Simulation summary

According to ωB97X-D3(BJ), gaseous HfCl3(OEt)⁻ (doublet, anion of: trichloro(ethoxo)hafnium) has a minimum Hf–Cl distance between central atom and ligand of 2.447 angstrom, a longest Hf–Cl distance from the central atom to a ligand of 2.453 angstrom, a Hf–O interatomic distance of 1.941 angstrom, a smallest Cl–Hf–Cl bond angle of 93 deg, a maximum Cl-Hf-Cl angle of 147 deg and a minimum bond angle θ(Cl–Hf–O) of 95 deg.

According to ωB97X-D3(BJ), gaseous HfCl3(OAc)⁺ (doublet, cation of: (acetato)trichlorohafnium) has a minimum Hf–Cl distance between central atom and ligand of 2.274 angstrom, a longest Hf–Cl distance from the central atom to a ligand of 2.434 angstrom, a Hf–O interatomic distance (central atom to ligand) of 2.088 angstrom, a smallest Cl–Hf–Cl bond angle of 65 deg, a maximum Cl-Hf-Cl angle of 114 deg and a minimum bond angle θ(Cl–Hf–O) of 97 deg.